DFT results

Bi3AsO7 (P-1, #2), biaxially strained by -1% in the (001) plane / GGA-PBE / orientationally averaged effective hole mass (harmonic average): 1.999 m_0 / ΔE vs. the undeformed cell: 1.556 meV/atom / ⟨σ∥⟩ (tension positive): -1.426 GPa
Ga2SrAs2 (P2_1/c, #14) / GLLB-SC / orientationally averaged effective hole mass (harmonic average): 0.634 m_0